GePb₃C₃Sn in Cm; r2SCAN meta-GGA; mass density 8.471 g/cm^3; average nearest-neighbor distance 2.297 Å; cell length a 7.843 Å; lattice parameter b 7.783 Å; unit-cell edge length c 6.683 Å; interaxial angle β in the conventional cell 125.3 degrees